Task: estimate the scalar-relativistic ωB97M-V result for an isolated neutral Fe–W atom pair (lowest-energy electronic solution found, vs. two non-interacting atoms) (remark: not checked against measurements).
Answer: pair potential V(r) at r = 0.7 Å 686.1 eV, pair potential V(r) at r = 0.8 Å 378.9 eV and pair potential V(r) at r = 0.9 Å 215.4 eV

Q: What does harmonic transition-state theory on RPBE//rev-vdW-DF2 give for the reaction Si(CH3)2(OCH(CH2N(CH3)2)(CH3))* → dmap* + Si(CH3)2* on Cu(111) (dmap: 1-dimethylamino-2-propoxide)?
A: The 200 °C forward rate constant, log10(k/s⁻¹) is 0.4, the 300 °C forward rate constant, log10(k/s⁻¹) is 2.6, the 400 °C forward rate constant, log10(k/s⁻¹) is 4.2 and the log10 of the reverse rate coefficient in s⁻¹ per surface site at 300 °C, for unit coverages of the reacting species is 7.4.

Q: What does LAK on r2SCAN geometries give for the O atom (of those within 4 Å) whose 1s level changes most at an O vacancy (charge 0) in amorphous In-Ga-Zn oxide (In:Ga:Zn = 1:3:2) (remark: such values missed their lab check; a learned potential made the glass)?
A: The ¹⁷O C_Q magnitude (mean of 18 sites) is 4.14 MHz, the minimum absolute nuclear quadrupole coupling constant C_Q of oxygen-17 among 18 sites is 1.55 MHz, the highest absolute value of C_Q(¹⁷O) across 18 sites is 5.78 MHz, the 1σ spread in the magnitude of C_Q(¹⁷O) across 18 sites is 1.20 MHz, the ¹⁷O NMR quadrupolar coupling magnitude abs(C_Q), averaged over the 4 sites with 2 O–Ga and 1 O–Zn bonds each is 4.62 MHz and the ¹⁷O NMR quadrupolar coupling magnitude abs(C_Q), averaged over the 3 sites with 1 O–Ga and 3 O–Zn bonds each is 3.26 MHz.

Task: estimate the hybrid DFT (HSE06) result for a missing Ga atom in monoclinic gallium oxide (at the Ga site with 4 O neighbors (average distance 1.84 Å), spin moment 1 μB in the -2 charge state and 0 μB in the -3 charge state, with the -3 charge state in a metastable structure) (remark: one charge is never the lowest (negative U); an unsure charge correction).
Answer: trap level Et − Ev (3-/2-) 2.33 eV and trap depth Ec − Et (3-/2-) 1.88 eV

Q: What does r2SCAN+rVV10 give for free-standing 2H-WS2 monolayer with Nb at the S site (remark: such values missed their lab check)?
A: The trap level Et − Ev (0/1+) is 0.66 eV, the trap depth Ec − Et (0/1+) is 1.31 eV, the absolute (+1/0) transition level (vacuum level = 0) is -5.29 eV, the trap level Et − Ev (1-/0) is 2.12 eV, the trap depth Ec − Et (1-/0) is -0.15 eV and the absolute (0/-1) transition level (vacuum level = 0) is -3.83 eV.

Q: What does a mean-field microkinetic model on RPBE//rev-vdW-DF2 (worse than guessing on published processes) give for thermal ALD of Rh on Rh(111) from Rh(hfac)(CO)2, then H2 (doses: 10 Pa for 2 s then 100 Pa for 10 s, with 5 s purges, hfac: hexafluoroacetylacetonate) (remark: this model missed its lab check; the model has no sink for the precursor's carbon, so any that stays limits growth; no growth of Rh, with solid C favoured; that may be false, as this functional puts deposition too far uphill; not yet steady)?
A: The net Rh loading per cycle at T = 200 °C is 0.012 atoms/nm².

Task: estimate the r2SCAN+rVV10 on r2SCAN geometries result for copper interstitial in amorphous TiO2 (charge state +1, averaged over cells) (remark: not checked against measurements; a learned potential made the glass).
Answer: Em for migration 10 Å away from the lowest-energy site 1.14 eV

Task: estimate the rev-vdW-DF2 result for CoF* → Co* + F* on Co(0001).
Answer: breaking Co-F bond distance at the TS 2.34 Å, ν_imag of the transition state (magnitude, slab frozen) 133 cm^-1, Bader charge on the adsorbate in the transition state (net) -0.47 e and zero-point vibrational energy correction to the forward reaction barrier -0.02 eV

Q: What does B2GP-PLYP-D3(BJ)//ωB97X-D3(BJ) give for Br-atom loss on electron ionization of gaseous WBr2 (products: WBr⁺ + Br + 2 e⁻) (remark: not checked against measurements)?
A: The thermochemical threshold Eth(0 K) is 11.72 eV.

Q: What does transition-state theory on optB88-vdW//r2SCAN+rVV10 give for the reaction Ru(EtCp)2 → C14H17Ru* + H* (by C-H scission; Ru(EtCp)2 = bis(ethylcyclopentadienyl)ruthenium) at a full inhibitor layer of 1,2-ethanedithiol (bound by ethanedithiol → C2H5S2* + ½ H2; 3.2 per nm²), less one molecule per cell, on bare Ru(0001) (1.57 nm² cell, gas at 10 Pa) (remark: not checked against measurements; assumes that the H is carried off; with estimated vibrations)?
A: The log10 of the site-normalised net rate (s⁻¹) at 150 °C, parallel reactions not considered is 4.2, the log10 of the site-normalised net rate (s⁻¹) at 250 °C, parallel reactions not considered is 4.1 and the log10 of the site-normalised net rate (s⁻¹) at 350 °C, parallel reactions not considered is 4.1.

Q: What does harmonic transition-state theory on r2SCAN+rVV10//rev-vdW-DF2 give for CH2NH2* → CH2* + NH2* on TiSi(210) (Si-term., b < c < a) (remark: the same calculation in rev-vdW-DF2 missed its lab check on barriers)?
A: The 200 °C forward rate constant, log10(k/s⁻¹) is 3.0, the 300 °C forward rate constant, log10(k/s⁻¹) is 4.9, the 400 °C forward rate constant, log10(k/s⁻¹) is 6.2 and the log10 of the reverse rate coefficient in s⁻¹ per surface site at 300 °C, for unit coverages of the reacting species is -1.6.

Task: estimate the hybrid DFT (HSE06) result for C on the O site in YAG (YAG) (Ia-3d, no. 230) (remark: this charge state isn't settled).
Answer: closest carbon–oxygen distance, charge state +4 1.27 Å, distance of the C atom from the lattice site, charge +4 1.72 Å, closest carbon–oxygen distance, charge state +2 1.53 Å, distance of the C atom from the lattice site, charge +2 1.24 Å, closest carbon–oxygen distance, charge state +1 1.51 Å and distance of the C atom from the lattice site, charge +1 0.66 Å